{"compound": "BiAuTe", "space_group": "C2/m", "system": "(100)-oriented surface", "method": "the study of adsorption in HSE06+D4 (starting from r2SCAN+rVV10's structures)", "adsorption energy of H by HSE06+D4 [eV]": 0.39, "adsorption energy of Cl by HSE06+D4 [eV]": -0.66, "adsorption energy of H less that of Cl by HSE06+D4 [eV]": 1.05}
{"compound": "CsRh2P2", "space_group": "I4/mmm", "system": "(001)-oriented surface", "method": "the study of adsorption in HSE06+D4 (starting from r2SCAN's structures)", "adsorption energy of H by HSE06+D4 [eV]": 0.45, "adsorption energy of CO by HSE06+D4 [eV]": -0.49, "adsorption energy of H less that of CO by HSE06+D4 [eV]": 0.95}
{"compound": "Ca4Au3Ga", "space_group": "Pmm2", "system": "(001)-oriented surface", "method": "the study of adsorption in HSE06+D4 (starting from r2SCAN's structures)", "remark": "on one of two sides that nearly tie", "adsorption energy of H by HSE06+D4 [eV]": -0.33, "adsorption energy of H less that of CO by HSE06+D4 [eV]": 0.58}
{"compound": "ScZr2N3", "space_group": "P-3m1", "system": "(01-12)-oriented surface", "method": "the study of adsorption in HSE06+D4 (starting from r2SCAN's structures)", "adsorption energy of H by HSE06+D4 [eV]": -0.25, "adsorption energy of Cl by HSE06+D4 [eV]": -2.48, "adsorption energy of H less that of Cl by HSE06+D4 [eV]": 2.24}
{"compound": "niobium tetratelluride (NbTe4)", "space_group": "P4/mcc", "system": "(100)-oriented surface", "method": "the study of adsorption in HSE06+D4 (starting from r2SCAN's structures)", "adsorption energy of H by HSE06+D4 [eV]": 0.16, "adsorption energy of N by HSE06+D4 [eV]": 2.29, "adsorption energy of H less that of N by HSE06+D4 [eV]": -2.12}
{"compound": "DyFeO3 orthoferrite", "system": "(100)-oriented surface", "method": "the study of adsorption in HSE06+D4 (starting from r2SCAN's structures)", "adsorption energy of H by HSE06+D4 [eV]": -0.83, "adsorption energy of CH3 by HSE06+D4 [eV]": 0.43, "adsorption energy of H less that of CH3 by HSE06+D4 [eV]": -1.25}
{"compound": "Rb2NaBiSe4", "space_group": "I-42m", "system": "(110)-oriented surface, slab: large", "method": "the study of adsorption in HSE06+D4 (starting from r2SCAN+rVV10's structures)", "adsorption energy of H by HSE06+D4 [eV]": 0.00}
{"compound": "TiGeSi", "space_group": "Fdd2", "system": "(113) surface", "method": "the study of adsorption in HSE06+D4 (starting from r2SCAN's structures)", "remark": "on one of two sides that nearly tie", "adsorption energy of H by HSE06+D4 [eV]": -0.307}
{"compound": "YCu2Ga3", "space_group": "P6/mmm", "system": "(11-21)-oriented surface", "method": "the study of adsorption in HSE06+D4 (starting from r2SCAN+rVV10's structures)", "adsorption energy of H by HSE06+D4 [eV]": -0.316}
{"compound": "tetradymite-type Sb2Te2Se", "system": "(0001)-oriented surface", "method": "the study of adsorption in HSE06+D4 (starting from r2SCAN+rVV10's structures)", "remark": "at this coverage", "adsorption energy of H by HSE06+D4 [eV]": 1.29}
{"compound": "CdAlSbS", "space_group": "R3m", "system": "(11-20)-oriented surface", "method": "the study of adsorption in HSE06+D4 (starting from r2SCAN's structures)", "adsorption energy of H by HSE06+D4 [eV]": 0.47}
{"compound": "Zr2Ti2C3", "space_group": "C2/m", "system": "(101)-oriented surface", "method": "the study of adsorption in HSE06+D4 (starting from r2SCAN's structures)", "adsorption energy of H by HSE06+D4 [eV]": -1.12, "adsorption energy of N by HSE06+D4 [eV]": -2.68, "adsorption energy of H less that of N by HSE06+D4 [eV]": 1.565}
{"compound": "Ta3SeI7", "space_group": "P63mc", "system": "(10-10)-oriented surface", "method": "the study of adsorption in HSE06+D4 (starting from r2SCAN+rVV10's structures)", "adsorption energy of H by HSE06+D4 [eV]": 0.58}
{"compound": "Nb4AlC2", "space_group": "P63/mmc", "system": "(0001) surface", "method": "the study of adsorption in HSE06+D4 (starting from r2SCAN's structures)", "adsorption energy of H by HSE06+D4 [eV]": -1.50, "adsorption energy of Cl by HSE06+D4 [eV]": -3.07, "adsorption energy of H less that of Cl by HSE06+D4 [eV]": 1.57}
{"compound": "inverse perovskite Pr3InN", "system": "(100)-oriented surface", "method": "the study of adsorption in HSE06+D4 (starting from r2SCAN's structures)", "adsorption energy of H by HSE06+D4 [eV]": -0.94, "adsorption energy of N by HSE06+D4 [eV]": -1.71, "adsorption energy of H less that of N by HSE06+D4 [eV]": 0.77}
{"compound": "X1-lanthanum oxyorthosilicate", "system": "(10-1)-oriented surface", "method": "the study of adsorption in HSE06+D4 (starting from r2SCAN's structures)", "adsorption energy of H by HSE06+D4 [eV]": 1.352}
{"compound": "Nb3Te4", "space_group": "P63/m", "system": "(10-10)-oriented surface", "method": "the study of adsorption in HSE06+D4 (starting from r2SCAN's structures)", "adsorption energy of H by HSE06+D4 [eV]": -1.19}
{"compound": "PrPaO4", "space_group": "I41/amd", "system": "(112)-oriented surface", "method": "the study of adsorption in HSE06+D4 (starting from r2SCAN's structures)", "adsorption energy of H by HSE06+D4 [eV]": 0.407}
{"compound": "chalcopyrite zinc silicon arsenide", "space_group": "I-42d", "system": "(110)-oriented surface", "method": "the study of adsorption in HSE06+D4 (starting from r2SCAN+rVV10's structures)", "adsorption energy of H by HSE06+D4 [eV]": -0.07}
{"compound": "La2Cu3", "space_group": "Cmcm", "system": "(010) surface", "method": "the study of adsorption in HSE06+D4 (starting from r2SCAN's structures)", "adsorption energy of H by HSE06+D4 [eV]": -0.68}
{"compound": "ErMgAu", "space_group": "P-62m", "system": "(11-21)-oriented surface", "method": "the study of adsorption in HSE06+D4 (starting from r2SCAN's structures)", "adsorption energy of H by HSE06+D4 [eV]": -1.08}
{"compound": "ordered W0.5Mo0.5C", "space_group": "Pmm2", "system": "(001)-oriented surface", "method": "the study of adsorption in HSE06+D4 (starting from r2SCAN's structures)", "adsorption energy of H by HSE06+D4 [eV]": -1.75, "adsorption energy of N by HSE06+D4 [eV]": -2.18, "adsorption energy of H less that of N by HSE06+D4 [eV]": 0.43}
{"compound": "ZrIn2Ga", "space_group": "I4/mmm", "system": "(101)-oriented surface", "method": "the study of adsorption in HSE06+D4 (starting from r2SCAN's structures)", "adsorption energy of H by HSE06+D4 [eV]": -0.17}
{"compound": "TiV2", "space_group": "I4/mmm", "system": "(001)-oriented surface", "method": "the study of adsorption in HSE06+D4 (starting from r2SCAN's structures)", "remark": "on one of two sides that nearly tie", "adsorption energy of H by HSE06+D4 [eV]": -0.99, "adsorption energy of H less that of OH by HSE06+D4 [eV]": 0.94}
{"compound": "A15 Mo3Ga", "space_group": "Pm-3n", "system": "(100)-oriented surface", "method": "the study of adsorption in HSE06+D4 (starting from r2SCAN's structures)", "adsorption energy of H by HSE06+D4 [eV]": -1.22}
{"compound": "MgZr4C3", "space_group": "R-3m", "system": "(0001)-oriented surface", "method": "the study of adsorption in HSE06+D4 (starting from r2SCAN's structures)", "adsorption energy of H by HSE06+D4 [eV]": -1.61, "adsorption energy of S by HSE06+D4 [eV]": -4.25, "adsorption energy of H less that of S by HSE06+D4 [eV]": 2.64}
{"compound": "Ti9C2O4", "space_group": "P-3c1", "system": "(10-10)-oriented surface", "method": "the study of adsorption in HSE06+D4 (starting from r2SCAN's structures)", "adsorption energy of H by HSE06+D4 [eV]": -1.22}
{"compound": "US2O9", "space_group": "P-1", "system": "(110)-oriented surface", "method": "the study of adsorption in HSE06+D4 (starting from r2SCAN+rVV10's structures)", "adsorption energy of H by HSE06+D4 [eV]": -0.27}
{"compound": "Hf6N5", "space_group": "C2/m", "system": "(131)-oriented surface", "method": "the study of adsorption in HSE06+D4 (starting from r2SCAN's structures)", "adsorption energy of H by HSE06+D4 [eV]": -0.47}
{"compound": "Zr4Rh2N", "space_group": "Fd-3m", "system": "(111)-oriented surface", "method": "the study of adsorption in HSE06+D4 (starting from r2SCAN's structures)", "adsorption energy of H by HSE06+D4 [eV]": -1.30}
{"compound": "Cu2BeSnTe4", "space_group": "I-42m", "system": "(112)-oriented surface, slab: large", "method": "the study of adsorption in HSE06+D4 (starting from r2SCAN+rVV10's structures)", "adsorption energy of H by HSE06+D4 [eV]": -0.68}
{"compound": "Pt3Te2", "space_group": "R32", "system": "(10-11)-oriented surface", "method": "the study of adsorption in HSE06+D4 (starting from r2SCAN's structures)", "adsorption energy of H by HSE06+D4 [eV]": -0.16, "adsorption energy of CO by HSE06+D4 [eV]": -1.35, "adsorption energy of H less that of CO by HSE06+D4 [eV]": 1.19}